Calculated properties

GGA-PBEsol predicts that a film with its surfaces parallel to the (001) planes of HfNiSc (about 8 Å thick (on the ordered crystal's own axes), with Ti for the outermost Sc) has a density of states within about 0.2 eV of the Fermi level of 1.211 states/eV per atom, a spin polarisation near the Fermi level of 14.97 % and a largest spin moment on one atom of 0.555 μB.
PET-OMat-S (machine-learned potential) gives Hf substituting for Ba in rhombohedral BaBiO3 (R-3) (1 in 8) a substitution energy of -2.25 eV.